DFT results

La2PbZrO6 [R3] | HSE06 hybrid DFT | mean atomic volume: 16 Å³ per atom
C10H8Br2I2N2Pd [P-1] | HISS+SOC (remark: doubtful) | conduction-band effective mass: 2.45 m₀
Pt5Zn3 [Pbam], same cell size and shape as Pt5Al3 | BEEF-vdW | theoretical energy band gap: 0.0 eV
karrooite (magnesium dititanate) [Cmcm], biaxially strained by +1.6% in the (010) plane, cell otherwise fixed | HSE06 hybrid DFT | theoretical energy band gap: 4.4 eV; vs measured: unstrained MgTi2O5 (pseudobrookite, Cmcm): band gap 3.4 eV
ScIn3S6 [R-3] | HSE06 hybrid DFT | mass density: 4.424 g/cm3 | average nearest-neighbor distance: 2.555 angstrom | cell parameter a: 6.557 angstrom | cell length c: 35.19 angstrom
Ni3AuSn2 [P6/mmm] | HSE06 hybrid DFT (remark: doubtful) | density of states within about 0.2 eV of the Fermi energy: 0.342 states/eV per atom
ZrVMo2N4 [P2/m], ordered, space group P2/m, 67% unlike pairs | r2SCAN meta-GGA | mean atomic volume: 10 Å³ per atom
Ba6Re2N6O [R-3] | PBEsol+SOC (remark: doubtful) | density of states within about 0.4 eV of the Fermi energy: 0.543 states/eV per atom | largest single-site spin moment (m_max): 0.004 Bohr magnetons